Simulation summary

Compound & System & Functional & Remark & Vibrational frequency in the harmonic approximation [cm-1] \\
\hline
α-cristobalite SiO$_2$(101) with a single-silanol density of 4.9 nm⁻² & band of the Zn-C stretch of CH2 bonded to C and Zn (mixed with the bend of OH bonded to Hf and Si; one mode per cell) at the reacting site after the step Hf-O-H* + ZnEt2 → Hf-O-ZnEt* + C2H6 (earlier: HfCl4 binds at O-H and loses Cl as HCl, then H2O replaces the grafted group's Cl with OH, releasing HCl (three times)), A$_{cell}$ = 1.6 nm² & rev-vdW-DF2 & such values missed their lab check in r2SCAN+rVV10; the product may have lower forms; less sure, as it couples to atoms that were held & 490 \\